A Zn atom (bonded to 4 O; 2.77 Å from the defect) at an O vacancy (charge +2; the missing O was bonded to 1 In and 2 Ga; nearest metals Ga at 2.4 Å, Zn at 2.7 Å, Ga at 2.7 Å, In at 2.8 Å and Zn at 2.8 Å) in amorphous InGaZnO4 generated with a cooling rate of 3 K/ps was studied in LAK on r2SCAN geometries (remark: such values missed their lab check; a learned potential made the glass), where its ⁶⁷Zn quadrupolar coupling constant C_Q equals 24.8 MHz.